Calculated properties

When antipolar orthorhombic (Pbca) ZrO2 with Mg on 3.12% of the cation sites and compensating vacancies on 1.56% of the O sites (clamped to the polar phase's (111) plane at +1% biaxial strain, in its own lowest orientation, one quasi-random Zr31MgO63 cell) is calculated with r2SCAN+rVV10, the mean Bader charge of Mg is 1.77 e, the mean Bader charge of Zr is 2.69 e and the mean Bader charge of O is -1.35 e.
When the tetragonal (P42/nmc) phase of Hf0.5Zr0.5O2 doped with Mg on 3.12% of cation sites, with 1.56% of the O sites vacant for charge compensation (epitaxially strained to the (001) plane of the polar phase at +1% biaxial strain, in its own lowest-energy orientation, single Zr16Hf15MgO63 SQS) is calculated with r2SCAN+rVV10 (remark: the tetragonal cell is distorted, and is tetragonal only on average), the mean Bader charge of Mg is 1.77 e, the mean Bader charge of Hf is 2.73 e, the mean Bader charge of Zr is 2.69 e and the mean Bader charge of O is -1.36 e.